Computed values

crystal	symmetry	system	theory	lowest optical phonon frequency at Γ (imaginary shown as negative) [cm-1]
Cr1 Mo1 S4	P-6m2, No. 187	(0001) biaxial strain, ε = +1.2%	PBE+D3(BJ)	36.81
ordered In0.75Ga0.25Se0.5S0.5	P3m1, No. 156	-	r²SCAN+rVV10	17.87
ScBiFe2O6	R3	-	CHGNet 0.3.0 (machine-learned potential)	83.08
Na1 Nb1 S3	R3c, No. 161	-	GGA-PBE	49.18